Calculated properties

When the complex formed by a Ca-for-Hf substitution and a C-for-O substitution in monoclinic hafnium oxide (charge 0, spin 1, on the O site with 3 Hf at a mean 2.08 Å, about C1 symmetry, nucleus: Ca with 6 O at 2.16 to 2.36 Å and 1 C at 2.42 Å, part of the defect, 2.42 Å from the atom with the most spin) is calculated with r2SCAN on HSE06 geometries (remark: the isotropic part lacks core polarization), the a_iso for calcium-43 is 0.06 MHz and the anisotropic ⁴³Ca hyperfine constant b (A∥ = a + 2b) is -1.21 MHz.

When the reaction PHC(CH3)3* → PH* + H* + CH2C(CH3)2(g) (β-hydride elimination; the group's β H atom goes to a surface Sb atom that is three or more bonds from its site) at two bonded surface atoms (Ga-PHC(CH3)3 and Sb-H) on otherwise bare GaSb(110) (A = 1.58 nm² per surface cell) is calculated with r2SCAN+rVV10, the r(H-Sb), bond formed, in the product geometry is 1.75 angstrom.

We ran rev-vdW-DF2 on O3 adsorbed on Ir(211) precovered with 1.6 hfac per nm² (1.82 nm² cell, hfac: hexafluoroacetylacetonate) (remark: this method missed its lab check on clean surfaces; an adsorbed state may be short-lived; only a state on top of the layer, and a chemisorbed one may have been missed; it may split as it lands) and found that its chemisorption or physisorption energy (negative if bound) is -0.22 eV.

We ran harmonic transition-state theory on rev-vdW-DF2 on Al–Cl bond cleavage (Al(Me-amd)Cl* → Al(Me-amd)* + Cl*) on the Al/Ru termination of RuAl(110) (Me-amd: N,N'-dimethylacetamidinate) (remark: this method missed its lab check on barriers) and found that its log10(k_f/s⁻¹) at 200 °C is 11.7, its log10(k_f/s⁻¹) at 300 °C is 12.0, its log10(k_f/s⁻¹) at 400 °C is 12.2 and its common logarithm of the rate constant of the back reaction in s⁻¹ per site, at 300 °C and unit coverages is 12.3.

We ran transition-state theory on ωB97M-V//r2SCAN+rVV10 on the ligand transfer F* + AlCl(CH3)2 → CH3* + AlFCl(CH3), which hands CH3 to a top Mg atom (originally bonded to 5 F) on MgF2(110) (1.58 nm² cell) (remark: r2SCAN+rVV10 missed its lab check on barriers; a higher saddle may lie on the way; a lower path may exist; the barrier may be largely the molecule's release from another site; the products lie above the transition state; the saddle may be that of another motion) and found that its log10 k_ads→TS (s⁻¹) at 150 °C, adsorbed state as reactant is -5.8, its log10 k_ads→TS (s⁻¹) at 250 °C, adsorbed state as reactant is -2.3 and its log10 k_ads→TS (s⁻¹) at 350 °C, adsorbed state as reactant is 0.0.

We ran rev-vdW-DF2 on the band of the Si-O stretch of O bonded to Ru and Si (mixed with the motion of the slab's own bonds; one mode per cell) at the reacting site after the step O-H* + Ru(EtCp)(dmpd) → O-Ru(dmpd)* + EtCpH (dmpd = 2,4-dimethylpentadienyl) on α-cristobalite SiO2(101) with 4.9 single silanols per nm² (1.6 nm² cell) (remark: the product may have lower forms) and found that its mean internuclear distance r of the bonds taking part in the stretch is 1.594 angstrom.

When the reaction O-H* + AlMe3 → O-AlMe2* + CH4 (first ligand exchange) on hydroxylated wurtzite ZnO(10-10), with 3.0 terminal OH, 3.0 bridging OH and 3.0 H2O per nm² (1.34 nm² cell) is calculated with rev-vdW-DF2//r2SCAN+rVV10 (remark: r2SCAN+rVV10 missed its lab check on barriers), the activation energy from the adsorbed state is 0.46 eV, the transition-state energy relative to the separated reactants is -0.82 eV and the reverse barrier from the adsorbed products is 2.21 eV.

When an unsupported 6-cation-layer (001) slab cleaved from ferroelectric o-ZrO₂ (Pca21) (polar axis: c, substitution: O → 2 Cl, substitutions per face per cell: 1, cell area: 27 Å², face labels: by as-cut polarization) is calculated with HSE06 on r2SCAN+rVV10 geometries (remark: not checked against measurements; the film left that phase as it relaxed, and what it became depends on the search; rough, as the bare film leaves this phase), the oxygen-to-chlorine substitution energy of the bare film per O replaced by 2 Cl (reactant HCl, byproduct H₂O, negative if favorable) is -0.552 eV.

When an O atom (bonded to 1 In and 3 Zn at 1.98 to 2.07 Å) in a-InZnO (In:Zn = 1:3) (defect-free, melt-quenched sample 5) is calculated with r²SCAN (remark: such values missed their lab check; a learned potential made the glass), the C_Q (e²qQ/h) of ¹⁷O is 3.71 MHz and the asymmetry parameter of the nuclear quadrupole interaction is 0.74.

When MoI₄/SiCl₄/H₂ thermal ALD of MoSi₂ on Mo/Si-terminated tetragonal MoSi₂(110) (doses: 10 Pa for 2 s then 100 Pa for 10 s then 100 Pa for 10 s, with 5 s purges) is calculated with a mean-field microkinetic model on optB88-vdW//rev-vdW-DF2 (worse than guessing on published processes) (remark: this model missed its lab check; growth from the precursor alone may be false; no growth of MoSi2; that may be false, as this functional puts deposition too far uphill), the net Mo atom uptake per ALD cycle at 100 °C is 0.00 atoms/nm² and the net Si atom uptake per ALD cycle at 100 °C is 0.00 atoms/nm².

When an O atom (bonded to 1 In and 3 Zn; 3.18 Å from the defect) at an O vacancy (charge +2; the missing O was bonded to 2 In and 1 Zn; nearest metals In at 2.1 Å, Zn at 2.2 Å, In at 2.3 Å, Zn at 2.6 Å and Zn at 3.2 Å) in a-InZnO (In:Zn = 1:2) is calculated with LAK on r2SCAN geometries (remark: such values missed their lab check; a learned potential made the glass), the C_Q (e²qQ/h) of ¹⁷O is 2.11 MHz.

When a Ga atom (bonded to 4 O; 3.45 Å from the defect) at interstitial H (charge -1; as a hydroxyl; nearest metals Ga at 2.6 Å, In at 2.6 Å, In at 2.6 Å, Ga at 3.1 Å and In at 3.2 Å) in a-InGaO (In:Ga = 1:1) is calculated with HSE06 on r2SCAN geometries (remark: such values missed their lab check; a learned potential made the glass; it may ionize in a larger cell; metals trap two of the electrons, and in HSE06 such forms are almost never as stable as charge +1; includes a lasting rearrangement of the glass), the gallium-71 quadrupolar coupling C_Q is -12.3 MHz.

When the complex formed by a native O interstitial and an Al-for-Ga substitution in IGZO (InGaZnO₄) (P2/m, no. 10) (cation-ordered cell, M = 0 μB at charge +2, M = 1 μB at charge +1) is calculated with r²SCAN (remark: one charge would lose its carrier to a band; one vibration describes it poorly; such values missed their lab check), the accepting-mode phonon energy ħΩ for charge state +2, along the +2/+1 configuration coordinate is 36 meV and the accepting-mode phonon energy ħΩ for charge state +1, along the +2/+1 configuration coordinate is 30 meV.

We ran r2SCAN+rVV10 on the band of the W-C stretch of C bonded to O and W (mixed with the skeletal bend at C bonded to O and W; 2 modes per cell) at the reacting site after the step W(CO)6 → W(CO)5* + CO* on bare Mo(110) (1.1 nm² cell) (remark: such values missed their lab check in r2SCAN+rVV10; the product may have lower forms) and found that its lowest harmonic normal-mode frequency within the band is 420 1/cm and its harmonic vibrational frequency of the band's highest mode is 426 1/cm.

When an O atom (bonded to 2 Ga and 1 Zn; 2.28 Å from the defect) at interstitial H (charge +1; as a hydroxyl; nearest metals Ga at 2.4 Å, Ga at 2.4 Å, Ga at 2.8 Å, Ga at 3.0 Å and Ga at 3.1 Å) in a-GaZnO (Ga:Zn = 5:1) is calculated with r²SCAN (remark: such values missed their lab check; a learned potential made the glass), the C_Q (e²qQ/h) of ¹⁷O is 5.26 MHz and the asymmetry parameter of the nuclear quadrupole interaction is 0.62.

When Nb on W's site next to interstitial H in 2H-WS2 (P63/mmc) (2H polytype, at the measured lattice, charge 0, C2v symmetry, local vibrational mode: the highest of 5) is calculated with r²SCAN, the fractional contribution of the defect's hydrogen atom to the kinetic energy of the mode is 0.99 and the vibration angle of the defect's H atom with respect to the c-axis is 90 °.

We ran RPBE on fcc Rh Σ7 (321)[1̄11] symmetrical tilt boundary containing Zr (1 solute atom per 0.81 nm²) (remark: only its sign in r2SCAN was checked against measurements) and found that its change in ideal work of separation per segregant atom, Rice-Wang thermodynamic model, segregant remaining at its as-fractured site (negative if embrittling) is 0.04 eV.

We ran HSE06 on r2SCAN geometries on a Ga atom (neighbours O at 1.87, 1.93, 2.00, 2.00 and 2.02 Å; nearest metal Ga at 2.77 Å; 2.17 Å from the defect) at an O vacancy (charge +2; the missing O was bonded to 1 In and 2 Ga; nearest metals In at 1.8 Å, Ga at 2.2 Å, Ga at 2.5 Å, In at 3.2 Å and Ga at 3.5 Å) in amorphous In-Ga-Zn-O (In:Ga:Zn = 1:4:1) (remark: such values missed their lab check; a learned potential made the glass; includes a lasting rearrangement of the glass) and found that its gallium-71 quadrupolar coupling C_Q is 16.4 MHz and its asymmetry parameter of the nuclear quadrupole interaction is 0.55.

When an O atom (bonded to 3 In and 1 Zn; 3.39 Å from the defect) at interstitial H (charge +1; as a hydroxyl; nearest metals In at 2.5 Å, In at 2.6 Å, In at 2.6 Å, In at 2.7 Å and Ga at 2.8 Å) in amorphous In-Ga-Zn oxide (In:Ga:Zn = 4:1:1) is calculated with r²SCAN (remark: not checked against measurements; a learned potential made the glass; without the cell's charged background, about 0.2 eV higher per unit of positive charge; with the core hole its sign may differ), the initial-state oxygen 1s core-electron binding energy minus its mean value in the film without defects is 0.09 eV and the O 1s binding energy shift in the initial-state approximation, relative to the same atom without the defect is 0.14 eV.

When an O atom (bonded to 3 In and 1 Ga; 3.18 Å from the defect) at interstitial H (charge -1; as H on metal; nearest metals Ga at 1.6 Å, Ga at 2.0 Å, Ga at 2.9 Å, Ga at 3.0 Å and In at 3.1 Å) in a-InGaO (In:Ga = 1:2) is calculated with r²SCAN (remark: not checked against measurements; a learned potential made the glass; usually not the lowest form at this charge; without the cell's charged background, about 0.2 eV higher per unit of positive charge; with the core hole its sign may differ), the initial-state oxygen 1s core-electron binding energy minus its mean value in the film without defects is -0.31 eV and the O 1s binding energy shift in the initial-state approximation, relative to the same atom without the defect is -0.08 eV.

We ran r2SCAN + harmonic transition-state theory on interstitial O (Oᵢ) diffusion in titanium silicon carbide (Ti₃SiC₂) (P6₃/mmc, no. 194) (O on the C site with that C atom displaced, slowest direction, along [001]) (remark: not checked against measurements; the lowest interstitial has a host atom off its site, which may take a high barrier to reach; most of the impurity would be trapped at vacancies, so a measured diffusivity would be lower; reaching this path from the most stable site may cost more) and found that its log10 of the diffusion coefficient in m²/s at 100 °C is -76.9, its log10 of the diffusion coefficient in m²/s at 400 °C is -45.1, its log10 of the diffusion coefficient in m²/s at 800 °C is -30.5, its diffusion E_a (local Arrhenius slope, 400 °C) is 5.27 eV and its log₁₀[D₀/(m² s⁻¹)] at 400 °C is -5.7.

When C_N near the SiO₂/GaN polar-face interfaces (distance from interface 1 3.9 Å, within GaN, (0001) Ga-face in contact with SiO₂) is calculated with HISS (remark: one site in one model; shallow levels aren't counted), the equilibrium charge state with E_F = E_VBM of GaN is 1 e and the favored charge state under n-type-limit conditions, E_F = E_C of GaN is -1 e.

We ran PBE0-D3(BJ)//ωB97X-D3(BJ) on gaseous CoCp(CO)(py)⁺ (doublet, cation of: carbonyl(cyclopentadienyl)(pyridine)cobalt) and found that its relative electronic energy of the quartet state (doublet = 0) is 0.55 eV.

When an O atom (bonded to 2 Ga and 2 Zn; to 2 Ga and 1 Zn without the defect; 3.90 Å from the defect) at an O vacancy (charge +2; the missing O was bonded to 2 Ga and 1 Zn; nearest metals Zn at 1.8 Å, Ga at 2.0 Å, Ga at 2.4 Å, Ga at 3.0 Å and Zn at 3.2 Å) in a-GaZnO (Ga:Zn = 1:1) is calculated with r²SCAN (remark: such values missed their lab check; a learned potential made the glass), the C_Q (e²qQ/h) of ¹⁷O is 2.46 MHz and the asymmetry parameter of the nuclear quadrupole interaction is 0.68.